First-principles data

Task: estimate the HSE06+D3 result for Ag2ZnCoS3 (#9).
Answer: formation energy per atom -0.44 eV/atom

Task: estimate the r2SCAN result for Sr3RhO5 (#26).
Answer: formation energy per atom -2.15 eV/atom

Q: What does r2SCAN give for YMo (#14)?
A: The formation energy per atom is 0.10 eV/atom.

Task: estimate the r2SCAN result for CaRu2O5 (Pnma).
Answer: formation energy per atom -1.73 eV/atom

Task: estimate the r2SCAN result for VPt2Al3 (P4/mmm).
Answer: formation energy per atom -0.75 eV/atom

Task: estimate the r2SCAN result for Sc3Ge2 (#194).
Answer: formation energy per atom -0.66 eV/atom

Task: estimate the r2SCAN result for Sr4S3 (#164).
Answer: formation energy per atom -2.11 eV/atom

Q: What does r2SCAN+U give for Rb7Mn2I11 (#15)?
A: The formation energy per atom is -1.45 eV/atom.

Q: What does r2SCAN+U give for Ni2MnGeO6 (#146)?
A: The formation energy per atom is -1.66 eV/atom.

Task: estimate the r2SCAN result for FeRhSi (Pnma).
Answer: formation energy per atom -0.49 eV/atom

Q: What does r2SCAN give for BaWCu2 (#164)?
A: The formation energy per atom is 0.04 eV/atom.

Task: estimate the r2SCAN+rVV10 result for Ge3TaSb23Se43 (#146).
Answer: formation energy per atom -0.23 eV/atom